gaseous MoCl(NMe2)⁻, sextet, anion of: chloro(dimethylamido)molybdenum
functional: r2SCAN-D4//ωB97X-D3(BJ)
remark: a ground state's spin is unsure
electronic energy of the quartet relative to the sextet: 0.41 eV

gaseous Mo(NCMe)⁻, sextet, anion of: (acetonitrile)molybdenum
functional: r2SCAN-D4//ωB97X-D3(BJ)
remark: the quartet is spin-contaminated, so the true gap may differ much; a ground state's spin is unsure
electronic energy of the quartet relative to the sextet: 0.15 eV

gaseous RuI2⁺, sextet, cation of: ruthenium diiodide
functional: ωB97M-V//ωB97X-D3(BJ)
remark: a ground state's spin is unsure
electronic energy of the quartet relative to the sextet: -0.16 eV

gaseous Mo(CO)(PH3)⁺, sextet, cation of: carbonyl(phosphine)molybdenum
functional: r2SCAN-D4//ωB97X-D3(BJ)
electronic energy of the quartet relative to the sextet: 0.26 eV

gaseous ReS, name: rhenium monosulfide
functional: ωB97M-V//ωB97X-D3(BJ)
remark: a ground state's spin is unsure
electronic energy of the quartet relative to the sextet: 0.11 eV

gaseous FeBr, name: iron monobromide
functional: r2SCAN-D4//ωB97X-D3(BJ)
remark: a ground state's spin is unsure
electronic energy of the quartet relative to the sextet: 0.10 eV

gaseous Fe(O2CH), name: (formato)iron
functional: ωB97M-V//ωB97X-D3(BJ)
remark: the quartet is spin-contaminated, so the true gap may differ much; a ground state's spin is unsure
electronic energy of the quartet relative to the sextet: 0.05 eV

gaseous Mo(PMe3)2⁺, sextet, cation of: bis(trimethylphosphine)molybdenum
functional: ωB97M-V//ωB97X-D3(BJ)
electronic energy of the quartet relative to the sextet: 0.68 eV

gaseous Mo(CO)(PF3)⁺, sextet, cation of: carbonyl(trifluorophosphine)molybdenum
functional: r2SCAN-D4//ωB97X-D3(BJ)
remark: a ground state's spin is unsure
electronic energy of the quartet relative to the sextet: 0.01 eV

gaseous Mo(CO)(PMe3)⁺, sextet, cation of: carbonyl(trimethylphosphine)molybdenum
functional: B2GP-PLYP-D3(BJ)//ωB97X-D3(BJ)
electronic energy of the quartet relative to the sextet: 0.16 eV

gaseous OsF2⁺, sextet, cation of: osmium difluoride
functional: B2GP-PLYP-D3(BJ)//ωB97X-D3(BJ)
electronic energy of the quartet relative to the sextet: 0.30 eV

gaseous Mn(allyl)⁺, sextet, cation of: (allyl)manganese
functional: r2SCAN-D4//ωB97X-D3(BJ)
remark: the quartet is spin-contaminated, so the true gap may differ much
electronic energy of the quartet relative to the sextet: 0.27 eV

gaseous Fe(allyl), name: (allyl)iron
functional: ωB97M-V//ωB97X-D3(BJ)
remark: a ground state's spin is unsure
electronic energy of the quartet relative to the sextet: -0.06 eV

gaseous MoFCl⁻, sextet, anion of: chlorofluoromolybdenum
functional: PBE0-D3(BJ)//ωB97X-D3(BJ)
electronic energy of the quartet relative to the sextet: 0.87 eV

gaseous MoCl(NCMe)2, name: bis(acetonitrile)chloromolybdenum
functional: PBE0-D3(BJ)//ωB97X-D3(BJ)
electronic energy of the quartet relative to the sextet: 0.13 eV

gaseous FeCl2(CO)2⁺, sextet, cation of: dicarbonyldichloroiron
functional: PBE0-D3(BJ)//ωB97X-D3(BJ)
remark: a ground state's spin is unsure
electronic energy of the quartet relative to the sextet: 0.17 eV

gaseous FeF2(CO)3⁺, sextet, cation of: tricarbonyldifluoroiron
functional: PBE0-D3(BJ)//ωB97X-D3(BJ)
remark: a ground state's spin is unsure
electronic energy of the quartet relative to the sextet: -0.04 eV

gaseous WI2⁻, sextet, anion of: tungsten diiodide
functional: B2GP-PLYP-D3(BJ)//ωB97X-D3(BJ)
electronic energy of the quartet relative to the sextet: 0.48 eV

gaseous MnH(CO)3⁺, sextet, cation of: tricarbonylhydridomanganese
functional: r2SCAN-D4//ωB97X-D3(BJ)
remark: a ground state's spin is unsure
electronic energy of the quartet relative to the sextet: -0.36 eV

gaseous CoCl2(NH2)⁺, sextet, cation of: amidodichlorocobalt
functional: B2GP-PLYP-D3(BJ)//ωB97X-D3(BJ)
remark: the quartet is spin-contaminated, so the true gap may differ much
electronic energy of the quartet relative to the sextet: 0.50 eV

gaseous MoMe(CO), name: carbonyl(methyl)molybdenum
functional: PBE0-D3(BJ)//ωB97X-D3(BJ)
electronic energy of the quartet relative to the sextet: 0.23 eV

gaseous MoCl(OEt)⁻, sextet, anion of: chloro(ethoxo)molybdenum
functional: ωB97M-V//ωB97X-D3(BJ)
electronic energy of the quartet relative to the sextet: 0.24 eV

gaseous OsS⁺, sextet, cation of: osmium monosulfide
functional: B2GP-PLYP-D3(BJ)//ωB97X-D3(BJ)
remark: a ground state's spin is unsure
electronic energy of the quartet relative to the sextet: 0.40 eV

gaseous FeCp, name: (cyclopentadienyl)iron
functional: PBE0-D3(BJ)//ωB97X-D3(BJ)
remark: a ground state's spin is unsure
electronic energy of the quartet relative to the sextet: 0.39 eV